When HfTaSi (P4/nmm, tetragonal) is calculated with PET-OMAD-S (machine-learned potential), the E_f is -0.70 eV atom⁻¹.